Simulation summary

formula & space group & functional & remark & result \\
\hline
jimboite (manganese orthoborate) & - & r2SCAN+U & - & computed minimum vertical gap between the valence and conduction bands 3.22 eV \\
rhombohedral WMnLi₂O₆ & R3 & r2SCAN & - & E$_{form}$ -2.26 eV atom⁻¹ \\
Cs$_2$Y$_2$W$_3$O$_{13}$ & C2/c & r2SCAN & - & static k value 7.8 \\
scheelite-type samarium orthovanadate & - & HSE06 & 4f levels left out & computed bandgap 4.50 eV \\